First-principles data

Compound & Symmetry & Functional & Shortest Au–Al distance [Å] & Shortest Mg–Al distance [Å] & Shortest Y–Au distance [Å] \\
\hline
YMgAu$_{2}$Al$_{2}$ & P-3m1, no. 164 & r²SCAN & 2.56 & 2.91 & 3.20 \\